First-principles data

Within ωB97M-V//r²SCAN+rVV10 with a CCSD(T) cluster correction, the reaction SiH2Cl2(g) + H* → SiH2Cl* + HCl(g) (exchange with a surface group; the two bonds swap partners) at a surface Ge atom on H-passivated Ge(110) (1.36 nm² cell) (remark: not checked against measurements) is found to have an E_ads before reaction (negative = bound) of -0.30 eV, a reaction energy ΔE, separated reactants → separated products of 0.50 eV, a reaction energy from separated reactants to adsorbed products, before desorption of 0.35 eV and an E_des (product) of 0.14 eV.
The ligand transfer F* + Ga(CH3)3 → CH3* + GaF(CH3)2, which hands CH3 to a top Hf atom (originally bonded to 5 F and 3 O) on fluorinated m-HfO2(-111), F areal density 18.3 × 10¹⁴ cm⁻² (1.31 nm² cell) was studied in HSE06-D3(BJ)//r²SCAN+rVV10 (remark: not checked against measurements; the starting site has a lower form; the surface is metastable, as it has a lower form), where its E_ads before reaction (negative = bound) equals -0.64 eV, its overall reaction energy, separated reactants to separated products equals 0.93 eV, its reaction energy from the separated reactants to the adsorbed products, before desorption equals -0.07 eV and its reaction energy of the product desorption step equals 1.00 eV.